formula & space group & system & theory & remark & result \\
\hline
CdSb-type ZnAs(010)/rhombohedral ZnSnF6(01-12) heterojunction & - & - & r2SCAN+rVV10 with HSE06 band edges & - & valence band offset Ev(film) − Ev(substrate) 6.29 eV; conduction band offset Ec(film) − Ec(substrate) 0.88 eV \\
Au1 La4 Sn1 & P2_1/m, #11 & Mössbauer signal from 197Au nuclei & r2SCAN & - & quadrupole splitting ΔEQ of Au 3.88 mm/s; principal component of the electric field gradient at the gold site 36.1 ×10²¹ V/m²; asymmetry parameter of the electric field gradient at Au 0.28 \\
beta-gallia & - & defect pair of a Sn substitutional on Ga and an O vacancy (SnGa–VO) & r2SCAN & - & pair binding energy (isolated defects minus complex) for Sn_Ga[+] + V_O[0] ⇌ (Sn_Ga-V_O)[+] 0.45 eV \\
amorphous Ti0.9P0.1O2.05 on GaN & - & - & r2SCAN & a learned potential made the glass & gate insulator density ρ_ins 2.857 g/cc; optical permittivity of the dielectric 3.856 \\